Simulation summary

Cu14 Si4 Zn1 (No. 122), (101)-oriented surface by r2SCAN -> surface energy 1.52 J/m2
Bi2 Cd1 Te4 (No. 166), temperature: 600, bands: hse06, doping: 19 by Boltzmann transport at a constant relaxation time (r²SCAN's bands fitted to HSE06's, with spin-orbit coupling) -> Seebeck coefficient with 10¹⁹ electrons per cm³ at 600 K from the bands alone -177 μV/K, conductivity mass with 10¹⁹ electrons per cm³ at 600 K 0.20 mₑ, complexity factor with 10¹⁹ electrons per cm³ at 600 K 1.0, peak power factor with electrons at 600 K for 10 fs 21.3 μW/(cm K²), peak power factor with electrons at 600 K for 10 fs along the best axis 24.3 μW/(cm K²), ratio of the best axis's peak power factor with electrons at 600 K to the worst axis's at that doping 1.0
CsGeCl3 (Cmc21) by r²SCAN+rVV10 -> bulk modulus 15 GPa
SrCa2PbSe4 (P4/mmm), wavelength: 980, thickness: 1000, diameter: 20, bias: 1, gap: HSE06, bands: hse06 by HSE06, with r²SCAN's spin-orbit correction -> calculated band gap in the photodiode 0.49 eV
ReB2-type WB2 (P63/mmc) by r2SCAN -> spin polarisation of the current, negative for the minority spin 0.00 %, lowest plasma frequency of any direction 2.93 eV, highest plasma frequency of any direction 4.42 eV, resistivity times mean free path 27.5 10⁻¹⁶ Ω m², resistivity times mean free path, along the best axis 18.0 10⁻¹⁶ Ω m², resistivity times mean free path, along the worst axis 37.3 10⁻¹⁶ Ω m²
K5InSe4 (Pbca) by HSE06 -> calculated band gap 2.79 eV
half-Heusler HfRhSb (No. 216) by optB86b-vdW -> energy of formation -0.91 eV/atom
ZnInGeN3 (C2221), (301) surface by r²SCAN+rVV10 -> surface energy 2.03 J/m2
Ga7 Pt3 (No. 229) by r2SCAN -> shear modulus 55 GPa, Young's modulus 145 GPa
ordered In<sub>0.25</sub>Ga<sub>0.75</sub>S (No. 156), (11-20)-oriented surface by r²SCAN+rVV10 -> surface energy 0.88 J/m2
F1 Mg3 N3 Nb1 (No. 221) by r²SCAN, from the optical spectrum -> plasma energy of the free electrons 4.66 eV
As6 Ba3 Fe4 Li2 (No. 71) by r²SCAN+DMFT at 600 K with no U on the anions and a fixed double counting, paramagnetic, from the conductivity under 0.5 eV (remark: as a metal, which may be false) -> plasma energy of the conductivity under 0.5 eV by DMFT 2.77 eV
B2 Nb2 Ta1 (No. 127), (211)-oriented surface by r2SCAN -> work function 3.95 eV
Ag1 In2 Li1 Te4 (No. 82) by Meep, on r²SCAN+rVV10 with the gap of HSE06 -> wire-grid extinction ratio at 248 nm 41.2 dB, wire-grid transmittance at 248 nm 42 %
Ag2 Br2 Ca1 O2 (No. 12) by r²SCAN+rVV10 -> net moment 0.00 μB/atom
N7 Ti8 (No. 225) by anisotropic Eliashberg theory in r²SCAN -> superconducting temperature by anisotropic Eliashberg theory in r2SCAN 20.7 K
Li1 O4 Pb1 Tl1 (No. 74) by r2SCAN -> density 7.98 g/cm³, energy above competing phases 24 meV/atom, cohesive energy 3.69 eV/atom
Hf1 La2 Ni1 O6 (No. 14) by r²SCAN+U -> shear modulus 73 GPa, Young's modulus 190 GPa
Ac1 Nb1 O6 Zr1 (No. 163) by PBE0 -> volume 15.0 Å³/atom
Al1 Au1 Ti1 (No. 216), temperature: 300, bands: hse06, carriers: electrons, doping: 19 by strained cells' levels (r²SCAN, without spin-orbit coupling) -> electrons' deformation potential 0.5 eV
As2 Hf1 Te2 Zr2 (No. 166) by r2SCAN -> root-mean-square Fermi velocity 4.68 10⁵ m/s, plasma frequency along a 3.64 eV, plasma frequency along b 3.64 eV, plasma frequency along c 1.22 eV, ratio of the middle to the lowest plasma frequency 3.0
Ge1 Hf2 N4 (No. 227) by r2SCAN -> net moment 0.00 μB/atom
Al2 Ge3 Os3 (No. 118) by r2SCAN -> density 11.74 g/cm³, energy above competing phases 39 meV/atom, cohesive energy 5.63 eV/atom
Ag1 As1 Ga2 P4 Si2 (No. 5) by r2SCAN -> volume 20.2 Å³/atom